Calculated properties

RhIn₂ (space group I4/mcm, tetragonal) by PET-MAD-S 1.6 (machine-learned potential) (remark: doubtful) -> energy of formation -0.43 eV/atom
NiCu₂Sn₂ (space group P6̄m2, hexagonal) by PET-OMat-S (machine-learned potential) -> energy of formation -0.11 eV/atom
BaSrCa₂Sb₂O (space group I4mm, tetragonal) by WC (remark: doubtful: it includes the strain energy of another functional's geometry) -> energy of formation -1.70 eV/atom
TiSi₂C₃ (space group Pmm2, orthorhombic) by PET-OMAD-S (machine-learned potential) -> energy of formation -0.10 eV/atom
Zr₂PdZn (space group P4/mmm, tetragonal) by N12 -> energy of formation -0.41 eV/atom
In₂Sc₂Zr (space group I4/mmm, tetragonal) by LDA (remark: doubtful: it includes the strain energy of another functional's geometry) -> energy of formation -0.17 eV/atom
CaYAg₂Ga₄ (space group Amm2, orthorhombic) by r2SCAN -> energy of formation -0.47 eV/atom
Hf₄GeSn₃ (space group P4̄3m, cubic) by HSE06 -> energy of formation 0.64 eV/atom
Ti₂Ir (space group I4/mmm, tetragonal) by r2SCAN+SOC -> energy of formation -0.78 eV/atom
La₃Ag (space group P4/mmm, tetragonal) by r2SCAN -> energy of formation -0.12 eV/atom
Ca₂Cu (space group I4/mmm, tetragonal) by LDA -> energy of formation -0.04 eV/atom
TiTa4NbC6 (space group P3m1) by rMS-RPBEl -> energy of formation -0.66 eV/atom